Within PBE, from the optical spectrum, YPdGa (Pnma) (wavelength: 633, thickness: 10) is found to have a Drude plasma frequency of 3.78 eV. Within r2SCAN+rVV10, from the optical spectrum, In3SbTe2 (I4/mmm) is found to have a Drude plasma frequency of 5.83 eV. YCu2Al (Fm-3m) was studied in r2SCAN, from the optical spectrum, where its Drude plasma frequency equals 4.98 eV. Lu2Mg3Pd5 (R-3m) was studied in r2SCAN, from the optical spectrum, where its Drude plasma frequency equals 6.22 eV.